Calculations on F2 adsorbed on bare CoSi2(111), ending in a Si-Co-Si trilayer (coverage 0.91 per nm², reacted: split into 2 × F (on Si), 1 F-F bond opened) with r²SCAN+rVV10 yield a nonlocal dispersion term of the adsorption energy of -0.15 eV.
Calculations on a H interstitial in hafnium orthosilicate (space group I4₁/amd, tetragonal) (defect charge +1, C1 point symmetry) with HSE06 at r²SCAN's lattice yield a bond length H-O (at the defect) of 0.992 Å and a distance H···O (to the nearest acceptor that the defect's H faces) of 1.89 Å.
Calculations on the aqueous cleavage of the Si-N bond of Si(OPO(OH)2)(OH)2-NHSiH3 (a cluster model of nitride in phosphoric acid) by HF (3 additional explicit water molecules, 1 M etchant, associative mechanism) with B3LYP-D4/C-PCM (remark: this method missed its lab check; ωB97M-V's Si-N barriers are far below those from measured etch rates) yield a Gibbs energy rise at 25 °C (between the two points that set ωB97M-V's barrier) of 31.5 kJ/mol.
With r²SCAN-D4//ωB97X-D3(BJ), we obtain for the gas-phase dissociative electron attachment e⁻ + CH2C≡CH → CH2C⁻ + CH (parent molecule: propargyl radical) (remark: not checked against measurements) a thermochemical threshold energy at 0 K of 6.48 eV.
With PBE0-D3(BJ), we obtain for the gas-phase reaction Cr(dmp)3 → Cr(dmp)2 + dmp (dmp: 3-dimethylaminopropyl) a Cr-C distance to the leaving ligand in the reactant of 2.079 Å, a Cr-N distance to the leaving ligand in the reactant of 2.493 Å, a total Wiberg-Mayer bond order to the leaving ligand of 0.83, a Bader charge on the leaving ligand in the reactant of -0.46 e and an electronic dissociation energy to unrelaxed fragments of 321 kJ/mol.
With scalar-relativistic ωB97M-V, we obtain for an isolated Sc⁰–Pd⁰ atom pair (head-on impact, CM-frame energies, lowest electronic state obtained) (remark: not checked against measurements) a distance of closest approach (at 1 eV) of 1.734 Å, a distance of closest approach (at 3 eV) of 1.640 Å, a distance of closest approach (at 10 eV) of 1.472 Å, a distance of closest approach (at 30 eV) of 1.273 Å, a distance of closest approach (at 100 eV) of 1.025 Å and a distance of closest approach (at 300 eV) of 0.806 Å.
Calculations on 7.9 Cl atoms/nm² at the interface between CsCl-type IrAl(110) and CsCl-type IrAl(110) (bottom-to-top order, close-packed directions parallel) with r2SCAN (remark: an idealized interface) yield a net Bader charge per area of the Cl of -4.9 e/nm².
With detailed balance with unit sticking on RPBE//rev-vdW-DF2, we obtain for PF₃(ads) on Rh(211) (remark: the same calculation in rev-vdW-DF2 missed its lab check on binding energies) a log10 of the desorption rate constant in s⁻¹ (200 °C) of 2.8, a log10 of the desorption rate constant in s⁻¹ (300 °C) of 5.2 and a log10 of the desorption rate constant in s⁻¹ (400 °C) of 6.8.